First-principles data

La3O7As (C2/m) was studied in r²SCAN, where its n(As 4p) per atom summed over filled states equals 1.2, its occupied As 4p band center relative to the valence band maximum equals -4.62 eV, its n(O 2p) per atom summed over filled states equals 4.8 and its occupied O 2p band center relative to the valence band maximum equals -1.63 eV.

CuSeF (C2/m) was studied in r2SCAN+rVV10, where its n(Cu 3d) per atom summed over filled states equals 9.5, its DOS-weighted average of E − E_F over occupied Cu 3d states equals -2.41 eV, its n(Se 4p) per atom summed over filled states equals 4.0, its DOS-weighted average of E − E_F over occupied Se 4p states equals -3.90 eV, its n(F 2p) per atom summed over filled states equals 5.7 and its DOS-weighted average of E − E_F over occupied F 2p states equals -5.55 eV.

Rh5NiV6 (Immm) was studied in r²SCAN, where its n(V 3d) per atom summed over filled states equals 3.8, its DOS-weighted average of E − E_F over occupied V 3d states equals -1.98 eV, its n(Ni 3d) per atom summed over filled states equals 8.8, its DOS-weighted average of E − E_F over occupied Ni 3d states equals -2.24 eV, its n(Rh 4d) per atom summed over filled states equals 8.2 and its DOS-weighted average of E − E_F over occupied Rh 4d states equals -3.30 eV.

Within r2SCAN+U, FeCu2F6 (P2_1/c) is found to have a n(Cu 3d) per atom summed over filled states of 9.1, an occupied Cu 3d band center relative to the valence band maximum of -4.76 eV, a n(Fe 3d) per atom summed over filled states of 6.1, an occupied Fe 3d band center relative to the valence band maximum of -3.52 eV, a n(F 2p) per atom summed over filled states of 5.7 and an occupied F 2p band center relative to the valence band maximum of -5.29 eV.

Within r2SCAN+rVV10, PdPtBi6 (C2/m) is found to have a n(Bi 6p) per atom summed over filled states of 3.1 and a DOS-weighted average of E − E_F over occupied Bi 6p states of -2.99 eV.

Within r²SCAN, LaCa2 (Cmcm) is found to have a n(La 5d) per atom summed over filled states of 2.6, a DOS-weighted average of E − E_F over occupied La 5d states of -0.89 eV, a n(La 4f) per atom summed over filled states of 0.1 and a DOS-weighted average of E − E_F over occupied La 4f states of -0.62 eV.

ScPd6Bi (P4/mmm) was studied in r²SCAN, where its n(Sc 3d) per atom summed over filled states equals 1.6, its DOS-weighted average of E − E_F over occupied Sc 3d states equals -2.81 eV, its n(Pd 4d) per atom summed over filled states equals 9.3, its DOS-weighted average of E − E_F over occupied Pd 4d states equals -2.87 eV, its n(Bi 6s) per atom summed over filled states equals 1.7 and its DOS-weighted average of E − E_F over occupied Bi 6s states equals -11.35 eV.

Sr4Tl3Pb (I4/mmm) was studied in r²SCAN, where its n(Pb 6p) per atom summed over filled states equals 3.5 and its DOS-weighted average of E − E_F over occupied Pb 6p states equals -1.58 eV.

Within r²SCAN, BaPd(PO4)2 (R-3) is found to have a n(O 2p) per atom summed over filled states of 5.0 and an occupied O 2p band center relative to the valence band maximum of -2.86 eV.

Na2Cr2TiTe6 (C2/m) was studied in r2SCAN+rVV10, where its n(Te 5p) per atom summed over filled states equals 4.6 and its DOS-weighted average of E − E_F over occupied Te 5p states equals -3.01 eV.

Within r2SCAN+U+rVV10, MnMgCl6 (C2) is found to have a n(Mn 3d) per atom summed over filled states of 5.0, an occupied Mn 3d band center relative to the valence band maximum of -3.88 eV, a n(Cl 3p) per atom summed over filled states of 5.5 and an occupied Cl 3p band center relative to the valence band maximum of -1.74 eV.

RbH3Te (Pnnm) was studied in r²SCAN, where its n(Te 5p) per atom summed over filled states equals 4.8 and its occupied Te 5p band center relative to the valence band maximum equals -1.48 eV.